First-principles data

compound  symmetry  case  functional  result
HgZnSSe  R3m  -  r²SCAN  min. optical phonon freq. at Γ (imag. as negative) 29.42 cm^-1
TiSiO4  P-3m1  at 4 GPa  r²SCAN  average volume per atom 19.5 Å^3/atom
Sr2TiRuO6  P4/mmm  -1.2% biaxial strain in the (100) plane  r²SCAN  magnetization M 0.20 μB per atom
scandium niobium sulfide ScNbS4  P2/m  (100) plane strained biaxially by +2.25%, remaining dimensions unchanged  PBE+D3(BJ)  average nearest-neighbor distance 2.471 angstrom; shortest Sc–neighbor distance in the first coordination shell 2.547 angstrom; maximum first-shell bond length around scandium 2.592 angstrom